Simulation summary

Within HSE06-D3(BJ)//r²SCAN+rVV10 with a CCSD(T) cluster correction, the etch step (*O)2SiF2 + HF(g) + NH3(g) → (*O)SiF3 + *OH + NH3(g) (HF breaking the Si-O back bond, with NH3 as the proton's relay; once the site has reacted with 2 HF) on bare α-quartz SiO2(0001), closed by siloxane bridges (1.44 nm² cell) (remark: not checked against measurements; a better way to the gas may need less) is found to have a desorption energy of the gas-phase product of 0.69 eV.